Calculations on TaN2F4 (P-1) (+3% uniaxial strain along [001]) with rVV10 yield a DOS within ~0.2 eV of E_F of 0.684 states/eV per atom, a ΔE vs. the undeformed cell of 0.594 meV atom⁻¹ and a uniaxial tensile stress (negative in compression) of 0.249 GPa.
With BLYP, we obtain for CoCu7 (Fm-3m, #225) (remark: not the ground state) a DOS within ~0.2 eV of E_F of 0.631 states/eV per atom, a spin polarization P close to the Fermi level of -48.61 % and a largest on-site spin moment of 1.017 Bohr magnetons.
Calculations on In2N (P63mc, #186) (with the lattice vectors of Sc2N) with LDA yield a DOS within ~0.2 eV of E_F of 0.219 states/eV per atom.
Calculations on CaLa2Al2 (Cmmm, #65) with HSE yield a DOS within ~0.2 eV of E_F of 1.025 states/eV per atom.